First-principles data

1. monoclinic LiRuO3 (P2_1/m, No. 11), (001) face, 21.3 Å thick layer: r²SCAN electron work function 6.01 eV
2. hexagonal BaAuSn (P-6m2, No. 187), (11-20) face, 12.2 Å thick layer: SG4 electron work function 3.38 eV
3. TaCo2Ni, thin (0001)-oriented layer, roughly 12 angstroms thick, using the ordered phase's crystallographic axes, outermost cobalt atoms replaced by iridium: HSE06 (remark: doubtful) electron work function 5.54 eV
4. monoclinic MnSnSe4 (P2/m, No. 10), 2D sheet, 3 monolayers: PBEsol+SOC electron work function 5.58 eV
5. cubic VRu2Ga (Fm-3m, No. 225), (110) face, 8.4 Å thick layer: HSE06 electron work function 4.54 eV
6. tetragonal RhPt (P4/nmm, No. 129), (001) face, 7.7 Å thick layer: r²SCAN electron work function 5.53 eV
7. tetragonal SrInP (P4/nmm, No. 129), (110) face, 9.1 Å thick layer: HSE12 electron work function 3.91 eV
8. hexagonal Ba3Sr3Ca (P6_3/m, No. 176), (0001) face, 3.4 Å thick layer: r²SCAN electron work function 2.48 eV
9. Ti2GaN, thin (11-20)-oriented layer, roughly 9 angstroms thick, using the ordered phase's crystallographic axes, outermost titanium atoms replaced by iron: r²SCAN (remark: doubtful) electron work function 4.33 eV
10. tetragonal SrPtCuAs2 (P4/nmm, No. 129), (100) face, 4.3 Å thick layer: GGA-PBEsol electron work function 3.71 eV
11. Sc2CoGa, thin (110)-oriented layer, roughly 9 Å in thickness, outermost Ga sites occupied by Al: HSE06 electron work function 3.77 eV
12. TiTa (Cmmm), (100) surface, 6.9 Å film: GGA-PBEsol electron work function 4.78 eV